DFT results

r2SCAN meta-GGA gives LaMgZn4 (space group P6/mmm) a density of states at the Fermi level of 0.57 per eV per atom.

r2SCAN meta-GGA gives ScRu2Si2 (space group Pbcm) a density of states at the Fermi level of 0.11 per eV per atom.

r2SCAN meta-GGA predicts that Mg6Au5In (space group Immm) has a density of states at the Fermi level of 0.29 per eV per atom.

r2SCAN meta-GGA predicts that V8MoRu2 (space group C2/m) has a density of states at the Fermi level of 0.59 per eV per atom.

r²SCAN+rVV10 predicts that ordered Hg0.5Cd0.5Po (space group R3m) has a density of states at the Fermi level of 0.010 per eV per atom.

r2SCAN meta-GGA predicts that Ni2VGa (space group P4/mmm) has a density of states at the Fermi level of 0.48 per eV per atom.

r2SCAN meta-GGA gives BaCa2Mg (space group P4mm) a density of states at the Fermi level of 0.92 per eV per atom.

r2SCAN meta-GGA predicts that LaIrSiP (space group P4/nmm) has a density of states at the Fermi level of 0.34 per eV per atom.

r2SCAN meta-GGA predicts that Mn2Pt9Ag (space group P4/mmm) has a density of states at the Fermi level of 0.82 per eV per atom.

r2SCAN meta-GGA gives ordered Ba0.8Sr0.2Au (space group P4/mmm) a density of states at the Fermi level of 0.78 per eV per atom.

r2SCAN meta-GGA gives Ti3Ru4Zn (space group P4/mmm) a density of states at the Fermi level of 0.47 per eV per atom.

r2SCAN meta-GGA gives TaMoCo4 (space group F-43m) a density of states at the Fermi level of 0.72 per eV per atom.

r2SCAN meta-GGA gives Hf3NbAl2C2 (space group P3m1) a density of states at the Fermi level of 0.30 per eV per atom.

r2SCAN meta-GGA predicts that La3Mg3Ir (space group Fd-3m) has a density of states at the Fermi level of 0.87 per eV per atom.

r2SCAN meta-GGA predicts that Ti4VAu3 (space group P4/mmm) has a density of states at the Fermi level of 0.93 per eV per atom.

r2SCAN meta-GGA predicts that Y3PtSe2 (space group Fddd) has a density of states at the Fermi level of 0.47 per eV per atom.

r2SCAN meta-GGA predicts that SrLaCu2Si2 (space group P-3m1) has a density of states at the Fermi level of 0.30 per eV per atom.

r2SCAN meta-GGA predicts that tetragonal Heusler Pt2MnGa has a density of states at the Fermi level of 0.28 per eV per atom.

r2SCAN meta-GGA gives Sr2NiPd3As4 (space group P-4m2) a density of states at the Fermi level of 0.53 per eV per atom.

r2SCAN meta-GGA gives Sc2Pt5Zn (space group Pbam) a density of states at the Fermi level of 0.086 per eV per atom.

r2SCAN meta-GGA predicts that Pd5AuZn4 (space group P4/mmm) has a density of states at the Fermi level of 0.23 per eV per atom.

r2SCAN meta-GGA predicts that VNiP2 (space group Pnma) has a density of states at the Fermi level of 0.32 per eV per atom.

r2SCAN meta-GGA predicts that Mg8In3 (space group C2/m) has a density of states at the Fermi level of 0.37 per eV per atom.

r2SCAN meta-GGA gives SrAl5 (space group P6/mmm) a density of states at the Fermi level of 0.40 per eV per atom.